DFT results

Crystal; Symmetry; Case; Theory; Remark; Result
4H-silicon carbide; #186; Sc_Si-B_Si, most stable geometry for each charge state; HSE06; not checked against measurements; "relaxation volume in charge state 0 -0.4 Å3; rate of change of formation energy with (001) in-plane biaxial tensile strain at charge 0 28 meV/%; dE_f/dε for uniaxial stress ∥ [100] (ε > 0 in tension, q = 0, min. over orientations) -98 meV/%; maximum ∂E_form/∂ε over orientations, uniaxial tension along [100] with lateral relaxation, charge state 0 139 meV/%"
alpha-Al2O3; R-3c; Ge on Al's site next to N on O's site, in its lowest form at each charge; r²SCAN; "the pair may not be bound; not checked against measurements"; "Ω_rel for q = -2 with E_F at the valence-band maximum 16.3 Å3; ΔV_rel (q = -2, E_F = E_C) 0.4 Å3; ∂E^f/∂ε_biax, (001) plane, tensile ε > 0, q = -2, E_F = VBM -683 meV/%; dE_f/dε for uniaxial stress ∥ [100] (ε > 0 in tension, q = -2, E_F = E_VBM, min. over orientations) -259 meV/%; max ∂E_form/∂ε for [100] uniaxial stress, tension positive, maximum taken over orientations, charge state q = -2, ε_F = VBM -224 meV/%"